monoclinic BiWSbO6 (C2, monoclinic), (001) slab, against: GaAs by band alignment in G0W0 (on r2SCAN's bands) -> G0W0 ionization potential 7.71 eV, electron affinity χ at the G_0W_0 level 4.82 eV, G₀W₀ CBO vs. GaAs -0.65 eV, G0W0 valence band offset (hole barrier) from GaAs 1.97 eV, lower of the electron and hole barriers from GaAs (G0W0) -0.65 eV
pyrochlore samarium dititanate, (110) slab by band alignment in G0W0 (on r2SCAN's bands) (remark: 4f levels left out) -> G0W0 ionization potential 7.11 eV, electron affinity χ of the lowest-energy surface from G_0W_0 2.32 eV
LaSF (P4/nmm), (100) surface, atoms: as cut by band alignment in G0W0 (on r2SCAN's bands) -> G0W0 ionization potential 5.05 eV, electron affinity χ at the G_0W_0 level 2.02 eV
Mg3CdS4 (P-43m), (110) surface by G0W0 from r2SCAN, with the vacuum from r2SCAN -> G0W0 ionization potential 7.94 eV, electron affinity χ at the G_0W_0 level 3.38 eV
monoclinic bismuth diselenide (C2/m, monoclinic), (001) slab by band alignment in G0W0 (on r2SCAN's bands) (remark: from the mean of two unlike faces) -> G0W0 ionization potential 5.41 eV, electron affinity χ at the G_0W_0 level 4.33 eV, G0W0 valence band offset (hole barrier) from CdTe at the most stable surface -0.88 eV, lower of the electron and hole barriers from CdTe (G0W0) -0.88 eV, electron injection barrier from CdTe at the most stable face (G0W0) 0.16 eV
rhombohedral Ge3As2Te6 (R-3m, rhombohedral), (0001) slab by band alignment in G0W0 (on r2SCAN's bands) -> G0W0 ionization potential 4.88 eV, electron affinity χ of the lowest-energy surface from G_0W_0 4.61 eV
cubic calcium metatantalate, (100) slab by band alignment in G0W0 (on r2SCAN's bands) (remark: the crystal distorts in a learned potential) -> G0W0 ionization potential 8.13 eV, electron affinity χ of the lowest-energy surface from G_0W_0 3.72 eV
pyrochlore lanthanum stannate, (100) slab by band alignment in G0W0 (on r2SCAN's bands) -> G0W0 ionization potential 5.93 eV, electron affinity χ at the G_0W_0 level 0.95 eV
rhombohedral CdAlAsSe (R3m, rhombohedral), (11-20) slab by band alignment in G0W0 (on r2SCAN's bands) -> G0W0 ionization potential 6.54 eV, electron affinity χ at the G_0W_0 level 4.21 eV, G0W0 driving force for photocatalytic hydrogen evolution at pH 7 -0.19 eV, O₂/H₂O redox energy at pH 7 relative to the G0W0 quasiparticle VBM 1.28 eV, lesser of the water reduction and oxidation margins at pH 7 from G_0W_0 band edges of the most stable face -0.19 eV
Rb2SnAs2Se6 (P-3), (10-10) surface by band alignment in G0W0 (on r2SCAN's bands) (remark: a learned potential puts a cut that couldn't be used 0.13 J/m² lower) -> G0W0 ionization potential 7.01 eV, electron affinity χ at the G_0W_0 level 5.61 eV
tetragonal CdIn2GeN4 (I-42m, tetragonal), (110) slab by band alignment in G0W0 (on r2SCAN's bands) (remark: edges about 0.5 eV higher on a face of like energy) -> G0W0 ionization potential 6.40 eV, electron affinity χ of the lowest-energy surface from G_0W_0 5.32 eV
hexagonal Pr3TaO4Cl6 (P6_3/m, hexagonal), (10-10) slab by band alignment in G0W0 (on r2SCAN's bands) (remark: 4f levels left out) -> G0W0 ionization potential 10.23 eV, electron affinity χ of the lowest-energy surface from G_0W_0 3.91 eV
antiperovskite Ca3BiN (Pm-3m, cubic), (111) slab, against: InP by band alignment in G0W0 (on r2SCAN's bands) -> G0W0 ionization potential 4.33 eV, electron affinity χ at the G_0W_0 level 2.94 eV, G₀W₀ CBO vs. InP 1.59 eV, G0W0 valence band offset (hole barrier) from InP -1.65 eV, lower of the electron and hole barriers from InP (G0W0) -1.65 eV
Bi2Sn2S5 (P-3m1), (0001) surface by band alignment in G0W0 (on r2SCAN's bands) -> G0W0 ionization potential 6.26 eV, electron affinity χ of the lowest-energy surface from G_0W_0 5.44 eV
cubic PbHfO3 (Pm-3m), (100) surface by G0W0 from r2SCAN, with the vacuum from r2SCAN -> G0W0 ionization potential 6.29 eV, electron affinity χ at the G_0W_0 level 2.57 eV
MgAl2O4 spinel (Fd-3m), (100) surface, against: GaN by G0W0 from r2SCAN, with the vacuum from r2SCAN -> G0W0 ionization potential 8.68 eV, electron affinity χ at the G_0W_0 level -0.06 eV
SrCaPb (Pnma), (100) surface by band alignment in G0W0 (on r2SCAN's bands) (remark: about 0.8 eV more on a face of like energy) -> G0W0 ionization potential 2.73 eV, electron affinity χ at the G_0W_0 level 2.00 eV, VBO relative to Si (G_0W_0, lowest-energy facet, positive for a VBM below that of Si) -3.21 eV, G₀W₀ limiting barrier height for carriers from silicon -3.21 eV
ilmenite sodium bismuthate(V), (01-12) slab, against: water by band alignment in G0W0 (on r2SCAN's bands) -> G0W0 ionization potential 8.37 eV, electron affinity χ at the G_0W_0 level 5.31 eV, G0W0 driving force for photocatalytic hydrogen evolution at pH 7 -1.28 eV, O₂/H₂O redox energy at pH 7 relative to the G0W0 quasiparticle VBM 3.11 eV, minimum band-edge margin for straddling the water redox potentials at neutral pH at the G₀W₀ level -1.28 eV
Ca2Nb2O7 (Fd-3m), (211) surface by band alignment in G0W0 (on r2SCAN's bands) (remark: a learned potential puts a cut that couldn't be used 0.31 J/m² lower; the crystal distorts in a learned potential) -> G0W0 ionization potential 6.47 eV, electron affinity χ of the lowest-energy surface from G_0W_0 2.86 eV
monoclinic Ca2(O2)F2 (C2/m, monoclinic), (001) slab by band alignment in G0W0 (on r2SCAN's bands) -> G0W0 ionization potential 7.58 eV, electron affinity χ of the lowest-energy surface from G_0W_0 0.04 eV
chalcopyrite cadmium silicon arsenide, (110) slab by band alignment in G0W0 (on r2SCAN's bands) -> G0W0 ionization potential 5.75 eV, electron affinity χ at the G_0W_0 level 4.17 eV, G0W0 driving force for photocatalytic hydrogen evolution at pH 7 -0.14 eV, O₂/H₂O redox energy at pH 7 relative to the G0W0 quasiparticle VBM 0.50 eV, lesser of the water reduction and oxidation margins at pH 7 from G_0W_0 band edges of the most stable face -0.14 eV [measured: CdSiAs2 (chalcopyrite, I-42d): electron affinity = 3.85 eV]
Aurivillius-phase SBT (Cmc2_1, orthorhombic), (110) slab by band alignment in G0W0 (on r2SCAN's bands) -> G0W0 ionization potential 7.71 eV, electron affinity χ at the G_0W_0 level 3.55 eV [measured: SrBi2Ta2O9 (Cmc21): electron affinity = 3.4 eV (film, XPS)]
rhombohedral HgGa2S2 (R-3m, rhombohedral), (0001) slab by band alignment in G0W0 (on r2SCAN's bands) -> G0W0 ionization potential 6.47 eV, electron affinity χ at the G_0W_0 level 4.02 eV, G0W0 valence band offset (hole barrier) from GaAs at the most stable surface 0.74 eV, lower of the electron and hole barriers from GaAs (G0W0) 0.14 eV, electron injection barrier from GaAs at the most stable face (G0W0) 0.14 eV
ZnAl2O4 spinel (Fd-3m), (110) surface by band alignment in G0W0 (on r2SCAN's bands) -> G0W0 ionization potential 8.67 eV, electron affinity χ at the G_0W_0 level 1.41 eV
triclinic SrSnGeO5 (P-1, triclinic), (110) slab by band alignment in G0W0 (on r2SCAN's bands) -> G0W0 ionization potential 8.54 eV, electron affinity χ of the lowest-energy surface from G_0W_0 3.31 eV
tetragonal BaSr3Zr4O12 (I4mm, tetragonal), (110) slab by band alignment in G0W0 (on r2SCAN's bands) (remark: the crystal distorts in a learned potential) -> G0W0 ionization potential 7.49 eV, electron affinity χ at the G_0W_0 level 2.13 eV
α-silver antimony sulfide (C2/c, monoclinic), (102) slab, against: InP by band alignment in G0W0 (on r2SCAN's bands) -> G0W0 ionization potential 6.27 eV, electron affinity χ at the G_0W_0 level 4.24 eV, G₀W₀ CBO vs. InP 0.30 eV, G0W0 valence band offset (hole barrier) from InP 0.28 eV, lower of the electron and hole barriers from InP (G0W0) 0.28 eV
TlErTe2 (R-3m), (10-14) surface, atoms: as cut by band alignment in G0W0 (on r2SCAN's bands) (remark: 4f levels left out) -> G0W0 ionization potential 4.39 eV, electron affinity χ at the G_0W_0 level 2.94 eV
CdI2-type hafnium disulphide, (0001) slab by band alignment in G0W0 (on r2SCAN's bands) -> G0W0 ionization potential 7.27 eV, electron affinity χ at the G_0W_0 level 5.05 eV
rhombohedral Pb4GeTe5 (R-3m, rhombohedral), (10-110) slab by band alignment in G0W0 (on r2SCAN's bands) (remark: the crystal distorts in a learned potential) -> G0W0 ionization potential 5.11 eV, electron affinity χ at the G_0W_0 level 4.03 eV, VBO relative to Si (G_0W_0, lowest-energy facet, positive for a VBM below that of Si) -0.83 eV, G₀W₀ limiting barrier height for carriers from silicon -0.83 eV, electron barrier height Φe from silicon at the most stable surface calculated with G0W0 0.58 eV
trigonal InGeTe3 (P-31m, trigonal), (10-10) slab, atoms: as cut by band alignment in G0W0 (on r2SCAN's bands) -> G0W0 ionization potential 5.58 eV, electron affinity χ at the G_0W_0 level 4.43 eV
LiCN (Pnma), (011) surface by G0W0 from r2SCAN, with the vacuum from r2SCAN -> G0W0 ionization potential 10.37 eV, electron affinity χ at the G_0W_0 level 0.15 eV